Relaxed structures from a DFT study of these cases:
- N on O's site with added H near the interface of amorphous Al2O3 on β-Ga2O3(-201)
- N on O's site near the interface of amorphous Al2O3 on β-Ga2O3(-201)

They can include metastable forms and reference structures, such as a clean host or a free molecule. Learned potentials proposed many of the starting structures, and made any amorphous part.

A periodic cell (Al48Ga60NO161, charge -1), relaxed in r2SCAN:
270
Lattice="10.5862 0 0 0.3246 10.5813 0 0 0 25.3893" pbc="T T T"
Al 0.457 9.931 0.03
Ga 5.962 8.682 0.122
Ga 3.67 6.653 0.226
Ga 9.873 2.251 0.349
Ga 7.824 0.148 0.422
Ga 1.687 4.227 0.457
O 3.376 4.85 0.82
O 5.443 6.935 0.768
O 7.606 9.072 1.014
O 0.981 2.659 1.082
O 0.4 5.512 1.058
O 8.385 6.132 1.147
O 4.759 9.957 1.096
O 9.591 0.47 1.168
O 3.879 1.91 1.246
O 6.192 4.021 1.167
O 6.647 1.441 1.254
O 2.595 7.699 1.269
O 10.487 8.493 1.293
O 1.847 10.429 1.315
O 8.788 3.395 1.376
Ga 6.448 5.884 2.022
Ga 4.337 3.76 2.101
Ga 2.076 1.597 2.246
Ga 1.033 7.191 2.247
Ga 8.685 8.028 2.183
Ga 3.207 9.273 2.172
Ga 5.063 0.791 2.434
Ga 7.262 2.905 2.493
Ga 9.37 4.95 2.472
Ga 10.84 10.114 2.63
O 4.931 5.312 3.128
O 7.108 7.362 3.126
O 2.755 3.213 3.159
O 9.896 6.713 3.238
O 3.316 0.381 3.31
O 5.502 2.519 3.347
O 7.663 4.646 3.357
O 2.073 6.023 3.407
O 4.281 8.174 3.383
O 1.475 8.829 3.409
O 9.248 9.459 3.422
O 0.624 1.078 3.487
O 10.523 3.921 3.538
O 6.463 10.243 3.487
O 8.338 1.766 3.561
Ga 3.776 6.496 3.966
Ga 5.977 8.526 4.015
Ga 1.651 4.36 4.072
Ga 7.794 0.107 4.156
Ga 10.006 2.268 4.155
Ga 9.759 6.873 5.123
Ga 3.213 0.502 5.184
Ga 5.394 2.628 5.223
Ga 7.559 4.795 5.22
Ga 1.351 8.955 5.263
O 4.916 0.936 5.737
O 7.09 3.099 5.738
O 9.286 5.188 5.703
O 0.863 7.255 5.719
O 3.046 9.416 5.74
O 1.5 4.476 5.93
O 3.656 6.584 5.859
O 8.604 8.052 5.86
O 5.793 8.676 5.857
O 7.713 0.337 5.962
O 2.069 1.699 5.977
O 9.89 2.399 5.993
O 4.238 3.832 5.954
O 6.422 5.984 5.968
O 10.764 10.154 6
Ga 4.866 5.393 6.95
Ga 4.105 8.35 6.932
Ga 0.489 1.12 6.993
Ga 8.11 2.024 7.006
Ga 2.683 3.247 6.976
Ga 10.292 4.139 6.991
Ga 1.905 6.229 6.958
Ga 7.07 7.552 6.991
Ga 9.168 9.571 7.024
Ga 6.285 10.462 7.044
N 7.466 9.223 7.945
O 9.338 0.81 8.018
O 6.546 1.493 8.006
O 0.927 2.9 7.999
O 8.739 3.568 8.011
O 3.106 5.013 7.99
O 0.361 5.649 8.006
O 5.242 7.104 7.986
O 2.531 7.772 7.95
O 4.667 9.896 7.973
O 1.525 0.067 8.236
O 3.714 2.2 8.228
O 5.89 4.336 8.23
O 8.11 6.393 8.211
O 10.3 8.498 8.216
Ga 3.225 0.512 8.765
Ga 5.397 2.662 8.796
Ga 7.586 4.753 8.805
Ga 9.785 6.842 8.794
Ga 1.393 8.951 8.773
Ga 5.189 7.245 9.843
Ga 7.367 9.343 9.789
Ga 9.205 0.895 9.864
Ga 0.796 3.036 9.854
Ga 2.989 5.146 9.854
O 0.312 1.358 10.435
O 2.493 3.469 10.424
O 4.673 5.583 10.457
O 6.862 7.677 10.468
O 9.045 9.809 10.462
O 3.129 0.636 10.633
O 8.05 2.102 10.644
O 10.222 4.231 10.636
O 4.016 8.428 10.623
O 1.269 9.087 10.64
O 6.21 10.549 10.631
O 5.299 2.767 10.664
O 7.475 4.881 10.68
O 1.835 6.332 10.665
O 9.675 6.982 10.669
Ga 1.365 0.271 11.631
Ga 6.492 1.506 11.633
Ga 4.662 9.971 11.611
Ga 3.542 2.402 11.666
Ga 8.671 3.648 11.657
Ga 5.707 4.52 11.712
Ga 0.265 5.76 11.68
Ga 7.894 6.627 11.713
Ga 2.466 7.868 11.657
Ga 10.09 8.732 11.666
O 4.74 1.167 12.719
O 1.998 1.799 12.657
O 6.937 3.29 12.742
O 4.137 3.946 12.683
O 6.335 6.048 12.733
O 8.546 8.156 12.696
O 2.887 9.605 12.67
O 10.726 10.275 12.656
O 9.124 5.406 12.778
O 0.695 7.529 12.785
O 7.521 0.452 12.863
O 9.715 2.582 12.851
O 1.299 4.68 12.863
O 5.679 8.911 12.856
O 3.464 6.844 12.958
Ga 9.228 0.895 13.346
Ga 0.83 2.997 13.39
Ga 7.374 9.345 13.403
Ga 2.972 5.146 13.454
Ga 5.167 7.262 13.463
Al 2.799 9.731 14.433
Al 4.673 1.209 14.513
Al 6.889 3.376 14.53
Al 9.143 5.489 14.595
Al 0.567 7.639 14.591
O 6.298 1.759 15.013
O 4.452 10.155 14.954
O 8.544 3.87 15.09
O 0.191 5.973 15.121
O 1.303 0.241 15.156
O 9.093 0.984 15.191
O 0.745 2.916 15.225
O 5.67 4.522 15.216
O 2.169 8.234 15.158
O 2.885 5.046 15.268
O 8.02 6.671 15.325
O 5.337 7.368 15.317
O 7.27 9.486 15.255
O 3.532 2.305 15.361
O 9.996 8.751 15.4
Al 6.436 6.064 15.918
Al 1.864 1.714 16.01
Al 7.315 0.664 16.106
Al 4.067 3.894 16.096
Al 9.647 2.725 16.212
Al 5.569 9.05 16.16
Al 10.507 10.352 16.171
Al 1.363 5.154 16.441
Al 8.465 8.291 16.42
Al 2.346 8.307 16.959
O 5.655 0.121 17.071
O 0.114 1.372 17.129
O 7.981 2.241 17.086
O 10.482 4.173 17.188
O 8.732 10.194 17.232
O 1.514 6.779 17.348
O 6.755 8.077 17.339
O 3.954 9.043 17.262
O 2.649 4.167 17.433
O 6.927 5.245 17.399
O 1.044 9.45 17.459
O 2.611 1.033 17.551
O 5.095 3.508 17.669
O 9.316 7.189 17.705
Al 4.1 0.136 17.916
Al 6.975 3.4 18.092
Al 1.083 0.422 18.288
Al 8.208 5.944 18.361
Al 3.81 4.109 18.724
Al 0.332 7.423 18.687
Al 7.799 0.547 18.804
Al 10.22 4.105 18.919
O 8.466 4.255 18.987
Al 6.63 8.275 19.109
O 6.623 1.915 19.177
O 10.711 5.745 19.558
O 2.105 7.904 19.63
O 4.368 0.441 19.668
O 4.175 5.557 19.661
O 7.482 6.808 19.721
O 4.925 8.338 19.711
O 7.547 9.638 19.699
O 9.147 0.691 19.881
O 0.466 2.874 19.863
O 10.3 8.584 19.922
O 1.17 0.171 19.959
O 3.487 2.937 20.008
Al 3.611 7.173 20.112
Al 5.214 2.063 20.285
Al 1.939 3.067 20.828
Al 4.412 9.71 20.797
Al 10.526 1.274 20.902
Al 1.229 9.101 20.854
Al 9.053 9.609 20.863
O 5.815 3.716 20.978
Al 5.03 5.295 21.343
Al 0.327 5.821 21.307
Al 7.986 6.498 21.395
O 1.665 4.658 21.677
O 9.239 5.238 21.833
O 4.089 6.86 21.798
O 2.915 9.427 21.772
O 8.641 8.035 21.926
O 10.598 10.24 21.917
O 5.39 1.473 21.983
O 1.573 1.822 21.962
O 0.903 7.325 22.003
O 6.408 6.237 22.075
O 5.55 9.313 22.078
O 9.493 2.209 22.231
O 8.141 10.557 22.309
Al 6.159 0.067 22.748
Al 5.608 3.132 22.776
O 4.289 4.407 22.771
Al 5.482 7.642 22.828
Al 8.889 3.734 22.896
Al 9.257 0.645 23.217
Al 2.648 4.756 23.181
O 7.194 3.703 23.499
Al 3.103 9.413 23.564
Al 1.737 1.717 23.687
Al 0.979 7.37 23.738
Al 8.624 8.284 23.68
O 6.914 7.958 23.989
O 3.057 0.533 24.107
O 2.06 3.404 24.159
O 2.2 6.138 24.21
O 9.865 7.033 24.234
O 4.268 8.164 24.183
O 1.523 8.954 24.258
O 0.235 1.023 24.355
O 5.274 2.416 24.418
O 9.762 4.144 24.395
O 9.413 9.722 24.393
O 6.197 10.495 24.499
O 8.258 1.662 24.668
Al 4.493 0.967 25.16
Al 6.825 2.878 25.166
Al 9.583 5.648 25.293

A periodic cell (Al48Ga60NO161, net moment 1 μB), relaxed in r2SCAN:
270
Lattice="10.5862 0 0 0.3246 10.5813 0 0 0 25.3893" pbc="T T T"
Al 0.457 9.932 0.025
Ga 5.968 8.678 0.121
Ga 3.675 6.656 0.214
Ga 9.876 2.254 0.342
Ga 7.827 0.141 0.416
Ga 1.687 4.234 0.44
O 3.376 4.853 0.822
O 5.444 6.938 0.783
O 7.602 9.074 1.034
O 0.982 2.669 1.085
O 0.397 5.511 1.07
O 4.761 9.949 1.1
O 9.59 0.467 1.176
O 3.878 1.909 1.234
O 6.207 4.019 1.157
O 8.386 6.129 1.161
O 6.651 1.432 1.264
O 2.605 7.688 1.282
O 10.486 8.486 1.307
O 1.843 10.424 1.311
O 8.813 3.382 1.41
Ga 6.456 5.878 2.015
Ga 4.34 3.76 2.083
Ga 2.074 1.598 2.224
Ga 1.038 7.18 2.247
Ga 8.691 8.018 2.179
Ga 3.209 9.271 2.16
Ga 5.066 0.791 2.412
Ga 7.273 2.895 2.481
Ga 9.384 4.939 2.479
Ga 10.842 10.107 2.626
O 4.94 5.304 3.13
O 7.119 7.355 3.146
O 2.767 3.201 3.168
O 3.308 0.378 3.285
O 5.504 2.529 3.323
O 9.898 6.706 3.253
O 7.668 4.633 3.363
O 2.075 6.021 3.425
O 4.282 8.182 3.409
O 1.482 8.826 3.412
O 9.257 9.443 3.446
O 0.631 1.069 3.491
O 6.452 10.255 3.502
O 8.328 1.76 3.601
O 10.527 3.919 3.568
Ga 3.783 6.49 3.958
Ga 5.984 8.532 3.993
Ga 7.794 0.093 4.148
Ga 1.663 4.35 4.075
Ga 10.012 2.258 4.156
Ga 3.15 0.529 5.134
Ga 9.762 6.867 5.127
Ga 5.366 2.678 5.174
Ga 7.561 4.772 5.215
Ga 1.365 8.952 5.256
O 4.855 0.989 5.673
O 9.272 5.194 5.726
O 0.857 7.267 5.739
O 7.064 3.083 5.753
O 3.054 9.438 5.751
O 4.215 3.857 5.939
O 1.494 4.485 5.938
O 3.669 6.609 5.863
O 8.611 8.046 5.903
O 5.845 8.732 5.875
O 7.652 0.263 5.988
O 2.042 1.722 5.966
O 9.864 2.386 6.001
O 6.411 5.972 5.95
O 10.775 10.163 5.993
Ga 4.096 8.344 6.93
Ga 6.202 10.519 6.874
Ga 0.496 1.131 7.004
Ga 8.105 2.023 7.015
Ga 2.678 3.252 6.981
Ga 10.289 4.137 6.993
Ga 4.855 5.386 6.955
Ga 1.901 6.228 6.961
Ga 7.054 7.506 6.953
Ga 9.226 9.573 7.011
O 9.331 0.797 8.013
O 6.533 1.412 7.988
O 0.922 2.897 8.001
O 8.725 3.57 8.014
O 3.11 5.019 7.99
O 0.358 5.646 8.011
O 5.265 7.113 7.975
O 2.539 7.775 7.957
N 7.553 9.154 8.03
O 4.738 9.897 7.956
O 1.559 0.055 8.218
O 3.733 2.183 8.199
O 5.9 4.306 8.209
O 8.102 6.42 8.216
O 10.305 8.499 8.224
Ga 3.254 0.501 8.767
Ga 5.411 2.634 8.796
Ga 7.579 4.763 8.812
Ga 9.795 6.836 8.81
Ga 1.403 8.953 8.788
Ga 5.188 7.258 9.844
Ga 9.205 0.906 9.871
Ga 0.797 3.044 9.861
Ga 2.991 5.154 9.86
Ga 7.358 9.372 9.895
O 0.319 1.355 10.413
O 2.502 3.468 10.402
O 4.684 5.589 10.433
O 6.865 7.681 10.466
O 9.059 9.817 10.468
O 5.867 -0.001 10.636
O 3.133 0.639 10.625
O 8.04 2.113 10.628
O 10.221 4.241 10.629
O 4.016 8.448 10.609
O 1.271 9.093 10.644
O 5.301 2.772 10.655
O 7.476 4.891 10.678
O 1.835 6.343 10.659
O 9.675 6.988 10.673
Ga 1.363 0.28 11.634
Ga 4.649 9.985 11.636
Ga 6.49 1.533 11.661
Ga 3.54 2.412 11.665
Ga 8.674 3.654 11.657
Ga 5.706 4.532 11.71
Ga 0.267 5.766 11.688
Ga 7.899 6.629 11.728
Ga 2.47 7.873 11.661
Ga 10.099 8.735 11.686
O 1.994 1.811 12.641
O 4.735 1.178 12.721
O 6.934 3.293 12.737
O 4.135 3.96 12.666
O 6.333 6.057 12.724
O 8.541 8.169 12.688
O 2.891 9.612 12.671
O 10.729 10.284 12.654
O 7.528 0.45 12.85
O 9.72 2.58 12.833
O 9.125 5.41 12.777
O 0.697 7.533 12.788
O 5.689 8.913 12.843
O 1.307 4.68 12.851
O 3.472 6.847 12.946
Ga 9.229 0.899 13.355
Ga 0.828 3.002 13.394
Ga 7.375 9.352 13.422
Ga 2.974 5.153 13.459
Ga 5.169 7.27 13.47
Al 2.798 9.735 14.441
Al 4.671 1.212 14.523
Al 6.889 3.38 14.536
Al 9.142 5.493 14.601
Al 0.568 7.642 14.603
O 4.455 10.153 14.946
O 6.3 1.76 15.004
O 8.547 3.871 15.078
O 0.193 5.973 15.116
O 1.303 0.25 15.15
O 9.091 0.986 15.192
O 0.743 2.922 15.223
O 5.669 4.529 15.211
O 2.171 8.236 15.16
O 2.886 5.052 15.267
O 8.017 6.676 15.319
O 5.336 7.373 15.317
O 7.269 9.491 15.262
O 3.529 2.311 15.358
O 9.993 8.755 15.401
Al 6.436 6.069 15.923
Al 1.861 1.72 16.015
Al 7.311 0.674 16.116
Al 4.067 3.898 16.099
Al 9.644 2.731 16.215
Al 5.566 9.054 16.168
Al 10.505 10.355 16.177
Al 1.361 5.155 16.445
Al 8.464 8.294 16.428
Al 2.345 8.309 16.966
O 5.649 0.129 17.066
O 0.114 1.377 17.128
O 7.976 2.253 17.073
O 10.477 4.176 17.187
O 8.728 10.2 17.237
O 1.508 6.781 17.345
O 6.751 8.078 17.34
O 3.953 9.048 17.262
O 2.647 4.168 17.43
O 6.931 5.244 17.396
O 1.044 9.457 17.455
O 2.61 1.038 17.551
O 5.094 3.511 17.666
O 9.313 7.188 17.704
Al 4.097 0.141 17.919
Al 6.974 3.4 18.093
Al 1.082 0.427 18.289
Al 8.211 5.939 18.364
Al 3.809 4.108 18.724
Al 0.329 7.417 18.689
Al 7.793 0.537 18.816
Al 10.217 4.099 18.919
O 8.464 4.25 18.989
Al 6.626 8.267 19.113
O 6.622 1.91 19.172
O 10.706 5.741 19.557
O 2.102 7.901 19.626
O 4.367 0.437 19.67
O 4.173 5.554 19.661
O 7.481 6.801 19.722
O 4.923 8.333 19.714
O 7.543 9.63 19.706
O 9.142 0.684 19.89
O 0.463 2.867 19.86
O 10.298 8.579 19.923
O 1.167 0.167 19.958
O 3.486 2.932 20.004
Al 3.607 7.169 20.114
Al 5.213 2.058 20.281
Al 1.938 3.061 20.822
Al 4.41 9.705 20.797
Al 10.526 1.27 20.902
Al 1.228 9.098 20.851
Al 9.053 9.6 20.864
O 5.814 3.713 20.973
Al 5.029 5.291 21.34
Al 0.326 5.815 21.305
Al 7.986 6.49 21.395
O 1.664 4.652 21.672
O 9.24 5.233 21.839
O 4.085 6.854 21.802
O 2.911 9.42 21.77
O 8.642 8.027 21.926
O 10.598 10.234 21.922
O 5.393 1.468 21.98
O 1.571 1.817 21.957
O 0.903 7.318 22.003
O 6.407 6.232 22.077
O 5.541 9.309 22.087
O 9.494 2.205 22.237
O 8.141 10.545 22.318
Al 6.157 0.062 22.747
Al 5.607 3.13 22.765
O 4.29 4.403 22.77
Al 5.48 7.634 22.826
Al 8.89 3.73 22.897
Al 9.258 0.64 23.213
Al 2.648 4.752 23.172
O 7.193 3.699 23.493
Al 3.1 9.403 23.559
Al 1.736 1.712 23.68
Al 0.975 7.363 23.736
Al 8.623 8.283 23.675
O 6.914 7.955 23.994
O 3.052 0.524 24.104
O 2.06 3.399 24.154
O 2.19 6.124 24.218
O 9.862 7.032 24.241
O 4.264 8.15 24.19
O 1.522 8.945 24.263
O 0.235 1.021 24.359
O 5.271 2.414 24.411
O 9.753 4.136 24.411
O 9.409 9.72 24.403
O 6.199 10.492 24.503
O 8.257 1.666 24.678
Al 4.488 0.966 25.143
Al 6.82 2.877 25.148
Al 9.581 5.649 25.298

A periodic cell (Al48Ga60NO161, charge +1), relaxed in r2SCAN:
270
Lattice="10.5862 0 0 0.3246 10.5813 0 0 0 25.3893" pbc="T T T"
Al 0.448 9.934 0.028
Ga 5.955 8.683 0.125
Ga 3.665 6.661 0.22
Ga 9.867 2.253 0.348
Ga 7.812 0.147 0.42
Ga 1.681 4.23 0.455
O 3.369 4.858 0.816
O 5.436 6.943 0.779
O 7.598 9.072 1.024
O 0.974 2.663 1.082
O 0.392 5.512 1.068
O 4.752 9.958 1.097
O 9.579 0.468 1.171
O 3.871 1.915 1.24
O 6.193 4.025 1.161
O 8.381 6.133 1.156
O 6.643 1.442 1.257
O 2.591 7.699 1.273
O 10.478 8.491 1.3
O 1.835 10.43 1.311
O 8.795 3.393 1.392
Ga 6.446 5.882 2.015
Ga 4.331 3.765 2.089
Ga 2.068 1.601 2.236
Ga 1.03 7.187 2.246
Ga 8.685 8.019 2.176
Ga 3.199 9.277 2.162
Ga 5.055 0.799 2.421
Ga 7.26 2.905 2.484
Ga 9.373 4.947 2.478
Ga 10.835 10.112 2.627
O 4.93 5.311 3.127
O 7.111 7.359 3.14
O 2.753 3.213 3.16
O 3.306 0.384 3.296
O 5.498 2.527 3.335
O 9.889 6.714 3.252
O 7.66 4.641 3.36
O 2.065 6.029 3.421
O 4.271 8.184 3.397
O 1.473 8.831 3.409
O 9.249 9.445 3.444
O 0.62 1.074 3.49
O 6.45 10.255 3.49
O 8.326 1.77 3.584
O 10.517 3.926 3.56
Ga 3.773 6.496 3.957
Ga 5.972 8.535 3.986
Ga 7.788 0.105 4.137
Ga 1.652 4.359 4.072
Ga 10.006 2.266 4.154
Ga 9.758 6.874 5.128
Ga 3.181 0.518 5.155
Ga 5.377 2.65 5.195
Ga 7.557 4.779 5.213
Ga 1.358 8.958 5.254
O 4.889 0.956 5.704
O 9.268 5.203 5.725
O 0.849 7.273 5.74
O 3.05 9.43 5.748
O 7.072 3.089 5.752
O 4.223 3.842 5.943
O 1.492 4.486 5.936
O 3.66 6.6 5.862
O 8.596 8.064 5.899
O 5.822 8.704 5.858
O 7.684 0.3 5.968
O 2.058 1.715 5.969
O 9.874 2.397 5.998
O 6.409 5.972 5.957
O 10.773 10.167 5.997
Ga 4.852 5.381 6.95
Ga 4.089 8.338 6.924
Ga 6.252 10.469 6.927
Ga 0.502 1.135 6.998
Ga 8.116 2.031 7.005
Ga 2.68 3.252 6.978
Ga 10.293 4.142 6.988
Ga 1.899 6.229 6.957
Ga 7.035 7.52 6.955
Ga 9.208 9.601 7.014
O 9.336 0.809 8.015
O 6.543 1.432 7.992
O 0.926 2.901 7.999
O 8.729 3.582 8.011
O 3.109 5.017 7.988
O 0.354 5.653 8.009
O 5.26 7.113 7.977
O 2.529 7.774 7.955
N 7.499 9.215 7.98
O 4.712 9.892 7.955
O 1.553 0.061 8.223
O 3.731 2.187 8.209
O 5.899 4.31 8.214
O 8.098 6.428 8.207
O 10.293 8.509 8.219
Ga 3.247 0.505 8.77
Ga 5.409 2.639 8.802
Ga 7.579 4.766 8.814
Ga 9.793 6.842 8.808
Ga 1.398 8.956 8.786
Ga 5.192 7.249 9.847
Ga 9.213 0.9 9.874
Ga 0.804 3.037 9.86
Ga 2.997 5.146 9.859
Ga 7.375 9.347 9.852
O 0.327 1.35 10.42
O 2.509 3.46 10.407
O 4.69 5.579 10.437
O 6.874 7.669 10.46
O 9.065 9.806 10.459
O 3.142 0.634 10.628
O 8.051 2.107 10.633
O 10.228 4.233 10.63
O 4.021 8.437 10.611
O 1.276 9.087 10.643
O 6.21 10.56 10.624
O 5.309 2.762 10.659
O 7.483 4.887 10.678
O 1.841 6.334 10.657
O 9.679 6.982 10.67
Ga 1.372 0.272 11.637
Ga 6.5 1.517 11.65
Ga 4.662 9.974 11.625
Ga 3.549 2.403 11.667
Ga 8.681 3.648 11.658
Ga 5.714 4.523 11.714
Ga 0.274 5.758 11.684
Ga 7.905 6.622 11.729
Ga 2.475 7.865 11.658
Ga 10.104 8.73 11.682
O 4.749 1.166 12.716
O 2.005 1.8 12.652
O 6.944 3.288 12.739
O 4.145 3.948 12.672
O 6.341 6.049 12.73
O 8.551 8.16 12.691
O 2.901 9.605 12.67
O 10.737 10.276 12.658
O 9.726 2.577 12.842
O 9.132 5.402 12.78
O 0.704 7.524 12.783
O 5.692 8.908 12.846
O 7.533 0.446 12.853
O 1.312 4.674 12.854
O 3.476 6.84 12.946
Ga 9.237 0.894 13.35
Ga 0.837 2.996 13.392
Ga 7.381 9.345 13.411
Ga 2.981 5.145 13.453
Ga 5.173 7.263 13.466
Al 2.815 9.726 14.436
Al 4.686 1.207 14.513
Al 6.899 3.373 14.533
Al 9.154 5.48 14.602
Al 0.579 7.632 14.592
O 6.312 1.753 15.009
O 4.471 10.152 14.958
O 8.554 3.86 15.095
O 0.205 5.966 15.121
O 1.317 0.232 15.164
O 9.1 0.977 15.193
O 0.755 2.908 15.226
O 5.678 4.516 15.221
O 2.183 8.227 15.153
O 2.896 5.042 15.264
O 8.031 6.666 15.327
O 5.347 7.367 15.316
O 7.281 9.485 15.259
O 3.545 2.301 15.358
O 10.009 8.746 15.4
Al 6.444 6.063 15.92
Al 1.881 1.713 16.006
Al 7.334 0.66 16.095
Al 4.079 3.89 16.094
Al 9.66 2.719 16.218
Al 5.584 9.044 16.164
Al 10.522 10.344 16.168
Al 1.376 5.146 16.437
Al 8.478 8.282 16.418
Al 2.364 8.298 16.95
O 5.684 0.12 17.091
O 0.121 1.361 17.133
O 7.986 2.223 17.101
O 10.496 4.167 17.191
O 8.746 10.182 17.234
O 1.535 6.771 17.349
O 6.763 8.069 17.34
O 3.966 9.043 17.261
O 2.669 4.158 17.426
O 6.935 5.242 17.4
O 2.627 1.031 17.55
O 1.054 9.434 17.471
O 5.114 3.491 17.688
O 9.329 7.19 17.707
Al 4.114 0.134 17.913
Al 6.99 3.407 18.093
Al 1.105 0.419 18.276
Al 8.215 5.947 18.363
Al 3.818 4.107 18.728
Al 0.351 7.42 18.672
Al 7.775 0.518 18.768
Al 10.223 4.11 18.919
O 8.47 4.255 18.989
Al 6.62 8.265 19.108
O 6.638 1.906 19.198
O 10.703 5.758 19.56
O 2.075 7.905 19.643
O 4.367 0.441 19.668
O 4.166 5.56 19.661
O 7.484 6.808 19.723
O 4.913 8.336 19.711
O 7.538 9.633 19.702
O 9.128 0.693 19.887
O 0.458 2.879 19.874
O 10.27 8.607 19.919
O 1.128 0.178 19.954
O 3.48 2.937 20.011
Al 3.594 7.173 20.112
Al 5.197 2.06 20.289
Al 1.935 3.079 20.832
Al 4.412 9.709 20.798
Al 10.538 1.29 20.924
Al 1.223 9.107 20.878
Al 9.008 9.604 20.902
O 5.805 3.714 20.969
Al 5.019 5.299 21.339
Al 0.318 5.821 21.309
Al 7.975 6.494 21.397
O 1.658 4.668 21.679
O 9.232 5.242 21.838
O 4.073 6.863 21.8
O 2.904 9.439 21.767
O 8.63 8.037 21.933
O 10.579 10.245 21.917
O 5.375 1.474 21.984
O 1.557 1.826 21.962
O 0.874 7.348 21.991
O 6.395 6.238 22.073
O 5.541 9.313 22.084
O 9.477 2.209 22.22
O 8.126 10.572 22.304
Al 6.142 0.071 22.754
Al 5.596 3.132 22.775
O 4.28 4.404 22.761
Al 5.47 7.64 22.83
Al 8.876 3.741 22.897
Al 9.243 0.648 23.227
Al 2.643 4.76 23.182
O 7.183 3.703 23.493
Al 3.095 9.414 23.565
Al 1.73 1.72 23.692
Al 0.967 7.374 23.735
Al 8.615 8.271 23.697
O 6.904 7.953 23.994
O 3.048 0.534 24.105
O 2.053 3.407 24.157
O 2.185 6.143 24.205
O 9.857 7.027 24.237
O 4.257 8.162 24.187
O 1.511 8.958 24.253
O 0.222 1.027 24.352
O 5.265 2.416 24.415
O 9.749 4.136 24.401
O 9.398 9.721 24.393
O 6.194 10.495 24.505
O 8.25 1.665 24.667
Al 4.482 0.97 25.155
Al 6.814 2.881 25.158
Al 9.577 5.643 25.299
